Compound, Case, Theory, Remark, E_ads (negative if bound) [eV], "Formation energy ΔEf with respect to solid ruthenium and gaseous CH4, H2O and H2 [eV]"
Ru(tmm)(CO)3 adsorbed on Ru(10-11), tmm: trimethylenemethane, optB88-vdW//rev-vdW-DF2, the same calculation in rev-vdW-DF2 missed its lab check, -4.00, 5.94